Computed values

Calculations on CsAsO$_{2}$ (P3$_{1}$21) with LDA yield a m$_{h}$* (harmonic average over directions) of 0.480 mₑ.

Calculations on LaBi2O4Cl (P4/mmm) with PBEsol yield a m$_{h}$* (harmonic average over directions) of 0.990 mₑ and a median of the energy distribution of optical transitions of 6.018 eV.